{"compound": "YLuTe3", "space_group": "R3m", "system": "neutral V_{Te}", "method": "HSE06+D3", "vacancy-induced Δμ_tot [μB]": 0.00}
{"compound": "OsIrSbTeSeS", "space_group": "P21", "system": "neutral V_{Te}", "method": "r2SCAN+rVV10", "vacancy-induced Δμ_tot [μB]": 0.00}
{"compound": "LaSr12Ba4AsS16", "space_group": "I4/m", "system": "neutral V_{S}", "method": "r2SCAN+rVV10", "vacancy-induced Δμ_tot [μB]": 0.03}
{"compound": "Hf3WMoP6O24", "space_group": "R3", "system": "neutral V_{W}", "method": "r2SCAN+U", "vacancy-induced Δμ_tot [μB]": 0.00}
{"compound": "AgBa2Sb", "space_group": "Fm-3m", "system": "neutral V_{Ag}", "method": "r2SCAN+rVV10", "vacancy-induced Δμ_tot [μB]": 0.88}
{"compound": "MoO2H", "space_group": "Pnma", "system": "neutral V_{Mo}", "method": "r2SCAN+U", "vacancy-induced Δμ_tot [μB]": 0.00}
{"compound": "Be2Zn23S24", "space_group": "P1", "system": "neutral V_{Zn}", "method": "r²SCAN", "vacancy-induced Δμ_tot [μB]": 0.00}
{"compound": "SrZrN2", "space_group": "P4/nmm", "system": "neutral N vacancy", "method": "r²SCAN", "vacancy-induced Δμ_tot [μB]": 0.00}
{"compound": "monoclinic BaIrO3", "space_group": "C2/m", "system": "neutral O vacancy", "method": "r²SCAN", "vacancy-induced Δμ_tot [μB]": 0.15}
{"compound": "BiCaRb4I3", "space_group": "P4/nmm", "system": "neutral V_{I}", "method": "r2SCAN+rVV10", "vacancy-induced Δμ_tot [μB]": 1}
{"compound": "Ru8Ag8O27", "space_group": "C222", "system": "neutral V_{O}", "method": "r²SCAN", "vacancy-induced Δμ_tot [μB]": 0.00}
{"compound": "Nb2MgO4", "space_group": "Cc", "system": "neutral V_{Nb}", "method": "r²SCAN", "vacancy-induced Δμ_tot [μB]": 1}
{"compound": "TlKBr4", "space_group": "I4mm", "system": "neutral V_{Tl}", "method": "r2SCAN+rVV10", "vacancy-induced Δμ_tot [μB]": 0.00}
{"compound": "AlGaIn4Li2Sb4Te4", "space_group": "P-42m", "system": "neutral V_{In}", "method": "r2SCAN+rVV10", "vacancy-induced Δμ_tot [μB]": 0.00}
{"compound": "Al12Hf35N25", "space_group": "C2/m", "system": "neutral Al vacancy", "method": "r²SCAN", "vacancy-induced Δμ_tot [μB]": 0.00}
{"compound": "VMn4N5", "space_group": "P63/mmc", "system": "neutral Vac_{N}", "method": "r²SCAN", "vacancy-induced Δμ_tot [μB]": 0.59}
{"compound": "FeBa3N3", "space_group": "P63/m", "system": "neutral V_{N}", "method": "r²SCAN", "vacancy-induced Δμ_tot [μB]": 0.99}
{"compound": "Ni2GeO4", "space_group": "Fd-3m", "system": "neutral O vacancy", "method": "r2SCAN+U", "vacancy-induced Δμ_tot [μB]": 0.00}
{"compound": "Ruddlesden–Popper In2La2BaO7", "system": "neutral V_{O}", "method": "HSE06", "vacancy-induced Δμ_tot [μB]": 0.00}
{"compound": "Ga5O7", "space_group": "Pc", "system": "neutral V_{Ga}", "method": "r²SCAN", "vacancy-induced Δμ_tot [μB]": 1}
{"compound": "CaC2-type barium dioxide", "system": "neutral V_{O}", "method": "r2SCAN+rVV10", "vacancy-induced Δμ_tot [μB]": 0.00}
{"compound": "silver tantalate", "space_group": "R-3c", "system": "neutral V_{O}", "method": "r²SCAN", "vacancy-induced Δμ_tot [μB]": 0.00}
{"compound": "Ti9Ni7O24", "space_group": "R3", "system": "neutral V_{O}", "method": "r²SCAN", "vacancy-induced Δμ_tot [μB]": 0.01}
{"compound": "AlPt6Co3Nb20", "space_group": "Pm", "system": "neutral V_{Co}", "method": "r²SCAN", "vacancy-induced Δμ_tot [μB]": 1.31}
{"compound": "calcium ferrate(IV)", "space_group": "Pnma", "system": "neutral V_{O}", "method": "r2SCAN+U", "vacancy-induced Δμ_tot [μB]": 2}
{"compound": "InGeTe", "space_group": "R-3m", "system": "neutral V_{In}", "method": "r2SCAN+rVV10", "vacancy-induced Δμ_tot [μB]": 0.00}
{"compound": "RhNiEr2Sb2", "space_group": "P-4m2", "system": "neutral V_{Rh}", "method": "r2SCAN+rVV10", "remark": "4f moments left out", "vacancy-induced Δμ_tot [μB]": 0.00}
{"compound": "Bi2Sr3Ba3N2", "space_group": "P63/mmc", "system": "neutral V_{Ba}", "method": "r2SCAN+rVV10", "vacancy-induced Δμ_tot [μB]": 0.00}
{"compound": "NbCoO4", "space_group": "P2/c", "system": "neutral V_{O}", "method": "r²SCAN", "vacancy-induced Δμ_tot [μB]": 0.00}
{"compound": "HfZn4Y2O4S5", "space_group": "P-4m2", "system": "neutral V_{O}", "method": "r²SCAN", "vacancy-induced Δμ_tot [μB]": 0.00}
{"compound": "Ni2K2Si2O7", "space_group": "P-31m", "system": "neutral V_{O}", "method": "r2SCAN+U", "vacancy-induced Δμ_tot [μB]": 0.00}
{"compound": "Zn12Cd4S15", "space_group": "I-43m", "system": "neutral V_{Cd}", "method": "r2SCAN+rVV10", "vacancy-induced Δμ_tot [μB]": 0.00}